Computed values

formula  space group  case  method  remark  result
cubic Mg6Ga2N(111) surface  Fm-3m, #225  9.9 Å film  DFT-r2SCAN  -  mean distance to the nearest neighbour 2.316 Å; distance between the film's outermost nuclei 7.561 Å; shortest distance between two atoms 2.111 Å
tetragonal Ti3Ru2Pt(110) surface  P4/mmm, #123  4.4 Å film  DFT-PBEsol  doubtful  density of states within about 0.2 eV of the Fermi level 0.802 states/eV per atom
tetragonal MgIn2Po4  I-42m, #121  -  DFT-PBEsol  -  bulk modulus 27 GPa
monoclinic Sc2AlNbO7  Cm, #8  -  DFT-HSE06  -  calculated band gap 5.89 eV